r2SCAN-D4//ωB97X-D3(BJ) gives the gas-phase oxidative addition Rh(C2H4)2(acac) + GeH4 → RhH(C2H4)2(GeH3)(acac) (acac: acetylacetonate) (remark: the same calculation in ωB97M-V missed its lab check on activation energies) an enthalpy of activation at 298 K (singlet pathway, from separated reactants) of 24.5 kJ/mol. r2SCAN on r2SCAN+rVV10 geometries predicts that a C atom (bonded to 3 H and Al; C-Al 1.99 Å) of intact adsorbed AlMe3 on a-HfO2 (6.7 F/nm²) (at a coverage of 0.84/nm²) (remark: one small patch, and a learned potential made the glass; the surface is metastable, as it has a lower form) has a Bader atomic charge q(C) in the electronic ground state of -0.72 e, a QTAIM charge of C in the presence of the core hole, including the hole's charge of -1.37 e and a Bader electrons gained by the adsorbate upon core-hole creation (overestimates the charge transfer) of 0.11. r2SCAN + harmonic transition-state theory gives O vacancy near the amorphous ZrO2/amorphous Al2O3 interface (0.9 Å into the amorphous Al2O3 from interface 1, total charge +2, reaction: H in the O vacancy + H on a nearby anion → the vacancy + H2) (remark: one path at one site in one model; the products have a lower arrangement; only H's modes are counted; no tunnelling; not checked against measurements) a KIE (k_H/k_D) of the reverse reaction at 125 °C of 2.3 and a KIE (k_H/k_D) of the reverse reaction at 400 °C of 2.1. r2SCAN molecular dynamics gives one impact of a neutral 25 eV Ar atom on p(2×2) asymmetric-dimer model of clean Si(100) (incident at 55° from the normal, on a line that passes 0.80 Å from Si at the top and 1.31 Å from Si 1.4 Å below the top, slab at 0 K) (remark: not checked against measurements; not converged with the k-mesh; one trajectory, not a mean) a number of the slab's bonds left broken between the atoms that remain, after relaxing of 3 and a number of bonds created between the surviving slab atoms after relaxation of 7. r²SCAN predicts that a pair made of a hydrogen interstitial and an aluminum-for-lanthanum substitution (H(i)–Al(La)) in hexagonal lanthanum oxide [No. 164] (charge +1, C1 but nearly Cs symmetry, local vibrational mode: the 7th highest of 7, shared by the defect's Al and H) has a harmonic frequency ω of 624 cm-1 and a harmonic vibrational frequency with ¹⁸O substituted for ¹⁶O at an O site 1.80 Å from the defect Al atom of 613 cm-1. r2SCAN+rVV10 gives the reaction S-S + HBr → S-Br + H-S of one molecule with one S-S bond in amorphous GeS2 (at one 2.06 Å bond picked as typical, with the attacked S bonded to 1 S and 1 Ge, and the leaving S to 1 S and 1 Ge at an angle of 94° to the bond) (remark: not checked against measurements; a learned potential made the glass) an energy of the pre-reaction complex relative to the gas-phase molecule and the bare glass of -0.38 eV. LAK on r2SCAN geometries predicts that an O atom (bonded to 1 In, 2 Ga and 1 Zn at 1.89 to 2.13 Å) in amorphous 2:3:1 indium-gallium-zinc oxide (no defects, quench #5) (remark: such values missed their lab check; a learned potential made the glass) has an oxygen-17 quadrupolar coupling C_Q of -1.96 MHz. G0W0@ωB97X-D3(BJ)//ωB97X-D3(BJ) predicts that gaseous HfI (name: hafnium monoiodide) (remark: not checked against measurements) has a binding energy of occupied level 1, counted from the highest, with levels of like energy grouped of 6.8 eV, a binding energy of occupied level 2, counted from the highest, with levels of like energy grouped of 6.9 eV, a binding energy of occupied level 3, counted from the highest, with levels of like energy grouped of 7.5 eV, a binding energy of occupied level 4, counted from the highest, with levels of like energy grouped of 10.2 eV, a binding energy of occupied level 5, counted from the highest, with levels of like energy grouped of 11.4 eV and a binding energy of occupied level 6, counted from the highest, with levels of like energy grouped of 20.8 eV. HSE06-D3(BJ)//r2SCAN+rVV10 gives the reaction PH3(g) → PH2* + H* (dissociative adsorption; PH2 goes to the Ga atom and H to the As atom) at two bonded surface atoms (bare Ga and bare As) on clean GaAs(110), strained by +3.0% in its plane (1.44 nm² cell) (remark: r2SCAN+rVV10 missed its lab check on barriers) a barrier height referenced to the adsorbed state of 1.34 eV, a ΔE‡ measured from the infinitely separated reactants of 0.38 eV and an activation energy of the reverse reaction of 1.16 eV. PBEsol gives diffusion of the pair of substitutional C and a vacancy on Si sites along the (110) twin boundary in MnP-type NiSi (remark: not checked against measurements) a migration activation energy E_a,m parallel to [001] of 1.36 eV, a migration activation energy E_a,m parallel to [1-10] of 1.36 eV, a lowest-direction migration energy relative to bulk of 0.46 eV and a migration barrier in the easiest direction minus the bulk's, plus the segregation energy of -1.20 eV. ωB97M-V/SMD//B3LYP-D4 predicts that the aqueous cleavage of the Si-Si bond of SiH2(NH2)-SiH3 (a cluster model of silicon-rich nitride) by F⁻ (3 additional explicit H₂O, etchant at 1 mol L⁻¹, associative reaction path) (remark: this method missed its lab check) has a Gibbs free energy barrier at 25 °C (largest rise from the reactants or any preceding minimum) of 66.8 kJ/mol, a log10(k_Eyring/s⁻¹) per bond at 25 °C with 1 mol/L etchant of 1.1 and a log k_2 (Eyring, per bond, k_2 in M⁻¹ s⁻¹, 25 °C, infinite dilution) of 1.1. r2SCAN on HSE06 geometries gives a pair made of a sulfur-for-oxygen substitution and an aluminum-for-silicon substitution (SO–AlSi) in low quartz (silica) (charge state 0, total spin 1/2, approximate point group C1) a total spin population on the Al atoms of -0.01 electrons, a total spin population on the O atoms of 0.20 electrons, a total spin population on the S atoms of 0.81 electrons and a total spin population on the Si atoms of 0.00 electrons. r2SCAN+rVV10//rev-vdW-DF2 predicts that Ti(HCl)CpNCl2 adsorbed on N/Ti-terminated TiN(100) (remark: the same calculation in rev-vdW-DF2 missed its lab check; some starts fell apart, so it may be short-lived) has a formation energy relative to Ti(s), CH4(g), HCl(g), NH3(g) and H2(g) of -0.03 eV. transition-state theory on PBEsol with r2SCAN+rVV10's prefactor predicts that an isolated Ni adatom on Mg(0001) (remark: the same calculation in r2SCAN+rVV10 missed its lab check on barriers; the adatom is metastable, as it's lower once it enters or rearranges the surface; only a scale, as the barrier is under 3 kT) has a rate constant k_hop(250 °C) per path, easiest direction of 2.6e+11 s⁻¹ and a rate constant k_hop(400 °C) per path, easiest direction of 4.3e+11 s⁻¹. PBEsol predicts that the band of the N-C stretch of CH3 bonded to N (one mode per cell) at the reacting site after the step NMe2* → NMe* + CH3* (earlier: NMe2 is adsorbed alone) on clean Mo(110) (simulation cell of 1.1 nm²) (remark: not checked against measurements; the product may have lower forms) has an IR intensity per cell from the dynamic dipole normal to the surface of 11 km/mol. PBE0-D3(BJ) on r2SCAN+rVV10 geometries predicts that one H2 molecule in amorphous HfAl2O5 (at one cell's bottleneck, in a ring of 4 Al, 2 Hf and 6 O atoms, centred 1.5 Å from the nearest atom of the undisturbed glass, closest contact H to O 2.08 Å) (remark: not checked against measurements; a learned potential made the glass; for the intact gas, which may also react with the glass) has a bottleneck energy of the easiest permeation path through the glass, relative to the permeant in vacuum of 1.28 eV and a diffusion activation energy E_D (maximum along the most favourable pathway through the glass, measured from the most stable site) of 0.79 eV. r2SCAN ΔSCF predicts that In on Ga's site next to interstitial Ga in wurtzite GaN [P63mc] (charge +1, atom: In with 4 N at 2.10 to 2.16 Å, part of the defect) (remark: such values missed their lab check, which had only other elements) has an In 3d XPS chemical shift vs. In on the Ga site (q = 0) of 0.56 eV, an In 3d initial-state CLS vs. In_Ga (q = 0) of 0.62 eV and a final-state contribution to the In 3d core-level shift relative to In on the Ga site in charge state 0 of -0.06 eV. r²SCAN predicts that Re on Ru's site in amorphous Ru72B28 (mean over sites) (remark: a learned potential made the glass) has a net atomic charge of Re from Bader analysis of 0.43 e, a QTAIM atomic volume of Re of 13.7 Å³, a magnetic moment per Re atom of 0 μ_B and a minimum interatomic distance to Re of 2.22 Å. RPBE on r2SCAN geometries predicts that Ta-site Zn in amorphous Ta50Si20N30 (averaged over sites) (remark: not checked against measurements; a learned potential made the glass; sites were chosen for an easy hop of the host's atom) has an attractive interaction energy with a neighbouring Ta vacancy (negative if repulsive) of 0.15 eV. RPBE//r2SCAN+rVV10 predicts that the etch reaction GaF3(s) + 2 Hacnac(g) → GaF(acnac)2(g) + 2 HF(g) (acnac = 4-iminopent-2-en-2-olate) of GaF3 (bulk) [R-3c] (remark: only r2SCAN+rVV10 has a lab check's verdict) has an overall ΔE per removed atom of 0.63 eV. rev-vdW-DF2 predicts that AlCl3 adsorbed on Al-terminated Al3Ta(110) precovered with 7.2 Br per nm² (1.4 nm² cell) (remark: the surface itself rearranges; the layer has a lower arrangement that the search missed; may include a further rebuilding of the surface) has a Bader net charge Q_ads of -0.07 e, a ΔΦ (after minus before adsorption) of 0.37 eV and a wavenumber of the stiffest harmonic adsorbate mode of 577 cm-1. HSE06 gives oxygen vacancy near the interface of (0001)-oriented GaN with Al2O3 (1.1 Å into the amorphous Al2O3 from interface 2, the N face, (000-1), of GaN against Al2O3, total charge +2, reaction: among the atoms of H in the O vacancy + H on a nearby anion, a step that breaks N-H, Al-H, Al-O, Al-H and Al-O and forms N-Al, Al-H, Al-H and O-H) (remark: one path at one site in one model; a more direct path may be much lower; not checked against measurements) a forward activation energy of 1.27 eV and a reverse reaction barrier of 1.44 eV. RPBE//r2SCAN+rVV10 gives the reaction Al(NMe3)* + 3 F* → Al vacancy + AlF3(NMe3)(g) at a top Al atom (originally bonded to 3 F and 3 O) on fluorinated α-Al2O3(0001) with 10.2 F/nm² (rebuilt surface structure, A_cell = 1.37 nm²) (remark: not checked against measurements; a state may be metastable; the surface has many rebuilt forms, and lower ones may exist) an etch product desorption energy of 1.99 eV. G0W0@ωB97X-D3(BJ)//ωB97X-D3(BJ) predicts that gaseous Rh(Me-amd)(CO) (name: carbonyl(N,N'-dimethylacetamidinato)rhodium) (remark: not checked against measurements) has a binding energy of occupied level 1, counted from the highest, with levels of like energy grouped of 7.2 eV, a binding energy of occupied level 2, counted from the highest, with levels of like energy grouped of 8.0 eV, a binding energy of occupied level 3, counted from the highest, with levels of like energy grouped of 9.0 eV, a binding energy of occupied level 4, counted from the highest, with levels of like energy grouped of 9.0 eV, a binding energy of occupied level 5, counted from the highest, with levels of like energy grouped of 10.4 eV and a binding energy of occupied level 6, counted from the highest, with levels of like energy grouped of 11.6 eV.